Computed values

r-BN (R3m), neutral H interstitial, 50-atom cell, B-rich by HSE06 (remark: doubtful: it includes the strain energy of another functional's geometry) => defect formation energy 3.55 eV
TaWSe<sub>3</sub>Te (Imm2), neutral copper interstitial, 24-atom cell, from the pure elements by r2SCAN+rVV10 => defect formation energy 0.00 eV
AuSe6Br2 (P-1), neutral Se-on-Br antisite, 27-atom cell, from the pure elements by r2SCAN+D3(BJ) => defect formation energy 0.83 eV
InAlAsSb (P3m1), neutral aluminum vacancy defect, 36-atom cell, from the pure elements by BEEF-vdW (remark: doubtful) => defect formation energy 2.41 eV
YPt3Ni2 (P6/mmm), neutral H interstitial, 36-atom cell, from the pure elements by HSE06 (remark: doubtful: it includes the strain energy of another functional's geometry) => defect formation energy 0.47 eV
MgSc2HfO6 (R3), neutral Sc vacancy (site 1 of 2), 40-atom cell, from the pure elements by OFR2 (remark: doubtful: it includes the strain energy of another functional's geometry) => defect formation energy 12.72 eV
Pt<sub>2</sub>Ni<sub>2</sub>GeSi (P4mm), neutral silicon vacancy defect, 24-atom cell, from the pure elements by HSE06 (remark: doubtful: it includes the strain energy of another functional's geometry) => defect formation energy 3.54 eV
Zr3NbAl2C2 (P3m1), neutral Al vacancy (next to 6 Al, 3 Nb and 3 Zr), 32-atom cell, from the pure elements by r2SCAN+SOC => defect formation energy 3.08 eV
IrCo<sub>3</sub>Ni<sub>4</sub> (C2/m), neutral nickel vacancy defect (next to 5 Co, 1 Ir and 6 Ni), 32-atom cell, from the pure elements by MACE-MPA-0 (machine-learned potential) => defect formation energy 1.61 eV
Ga<sub>3</sub>AlSe<sub>4</sub> (P6<sub>3</sub>mc), neutral selenium vacancy defect (site 4 of 4), 48-atom cell, from the pure elements by PET-OMAD-S+D3(BJ) (machine-learned potential) => defect formation energy 2.69 eV
Mg2Fe3P (R-3m), neutral Mg-on-Fe antisite, 24-atom cell, from the pure elements by r2SCAN (remark: not the ground state) => defect formation energy 0.79 eV
FeCoNi<sub>2</sub> (P4/mmm), neutral cobalt vacancy defect, 32-atom cell, from the pure elements by PBEsol => defect formation energy 1.79 eV
Al<sub>5</sub>Ge (Cmmm), neutral antisite aluminum on the germanium sublattice, 36-atom cell, Ge-rich by LDA (remark: doubtful: it includes the strain energy of another functional's geometry) => defect formation energy -0.47 eV
CsRb2IrO4 (I-4m2), neutral O vacancy, 32-atom cell, from the pure elements by HSE06 (remark: doubtful: it includes the strain energy of another functional's geometry) => defect formation energy 1.43 eV
Al<sub>7</sub>P<sub>6</sub>As (R3m), neutral aluminum vacancy defect (site 6 of 7), 56-atom cell, from the pure elements by PET-OMat-S (machine-learned potential) => defect formation energy 4.81 eV
V<sub>5</sub>Ga<sub>2</sub>C<sub>3</sub> (R-3m), neutral vanadium vacancy defect (site 3 of 3), 40-atom cell, from the pure elements by r2SCAN+SOC (remark: doubtful: it includes the strain energy of another functional's geometry) => defect formation energy 3.04 eV